formula; space group; case; theory; energy relative to the unstrained cell [meV/atom]; mean in-plane stress, positive in tension [GPa]
MgCd4S2Se3; Imm2; -3% biaxial strain in the (001) plane; DFT-r2SCAN; 7.208; -1.477